{"compound": "Pb2CdBr6 (lead cadmium bromide)", "space_group": "P-3, trigonal", "method": "r2SCAN+rVV10", "ρ_calc [g cm⁻³]": 5.94, "energy relative to competing phases [meV/atom]": 28, "cohesive energy Ec [eV atom⁻¹]": 2.85}
{"compound": "TiMoB", "space_group": "Cmcm", "method": "r2SCAN meta-GGA", "ρ_calc [g cm⁻³]": 7.04, "energy relative to competing phases [meV/atom]": 3, "cohesive energy Ec [eV atom⁻¹]": 6.13, "total density of states (TDOS) at EF [per eV per atom]": 0.47}
{"compound": "Ag5Au4Zn2", "space_group": "C2/m", "method": "r2SCAN meta-GGA", "ρ_calc [g cm⁻³]": 13.14, "energy relative to competing phases [meV/atom]": 28, "cohesive energy Ec [eV atom⁻¹]": 2.91, "total density of states (TDOS) at EF [per eV per atom]": 0.24}
{"compound": "Ta2Mn3Ge", "space_group": "P63/mmc", "method": "r2SCAN meta-GGA", "ρ_calc [g cm⁻³]": 11.90, "energy relative to competing phases [meV/atom]": -11, "cohesive energy Ec [eV atom⁻¹]": 5.14, "total density of states (TDOS) at EF [per eV per atom]": 0.75}
{"compound": "BiSbTe2S", "space_group": "R3m, rhombohedral", "method": "r2SCAN+rVV10", "ρ_calc [g cm⁻³]": 6.63, "energy relative to competing phases [meV/atom]": 5, "cohesive energy Ec [eV atom⁻¹]": 2.95}
{"compound": "Na-Tl compound NaTl", "space_group": "P6_3/mmc, hexagonal", "method": "optB86b-vdW", "ρ_calc [g cm⁻³]": 6.27, "energy relative to competing phases [meV/atom]": 62, "total density of states (TDOS) at EF [per eV per atom]": 0.27}
{"compound": "Nb", "lab value": "density = 8.56 g/cm³ (bcc), cohesive energy = 7.57 eV per atom (tabulated as surface binding energy, taken equal to cohesive energy)", "method": "r2SCAN meta-GGA", "ρ_calc [g cm⁻³]": 8.57, "energy relative to competing phases [meV/atom]": 0, "cohesive energy Ec [eV atom⁻¹]": 6.43, "total density of states (TDOS) at EF [per eV per atom]": 1.42}
{"compound": "In2Te3 (indium telluride)", "space_group": "Imm2, orthorhombic", "lab value": "In2Te3 (F-43m): cohesive energy = 2.72 eV per atom (heats of formation); In2Te3 (sphalerite, F-43m): density = 5.8 g/cm³ (high-temperature form)", "method": "r2SCAN+rVV10", "ρ_calc [g cm⁻³]": 5.65, "energy relative to competing phases [meV/atom]": 9, "cohesive energy Ec [eV atom⁻¹]": 2.97}
{"compound": "Sc2NbAlB8", "space_group": "P6/mmm", "method": "r2SCAN meta-GGA", "ρ_calc [g cm⁻³]": 4.38, "energy relative to competing phases [meV/atom]": 44, "cohesive energy Ec [eV atom⁻¹]": 6.34, "total density of states (TDOS) at EF [per eV per atom]": 0.18}
{"compound": "trigonal SrGe2", "method": "r2SCAN meta-GGA", "ρ_calc [g cm⁻³]": 5.08, "energy relative to competing phases [meV/atom]": -47, "cohesive energy Ec [eV atom⁻¹]": 3.75, "total density of states (TDOS) at EF [per eV per atom]": 0.09}
{"compound": "Sr8Cr7WO32", "space_group": "P1", "method": "r2SCAN meta-GGA", "ρ_calc [g cm⁻³]": 4.20, "energy relative to competing phases [meV/atom]": 9, "cohesive energy Ec [eV atom⁻¹]": 5.45}
{"compound": "GaAl3O6", "space_group": "P-1", "method": "r2SCAN meta-GGA", "ρ_calc [g cm⁻³]": 4.27, "energy relative to competing phases [meV/atom]": 12, "cohesive energy Ec [eV atom⁻¹]": 6.06}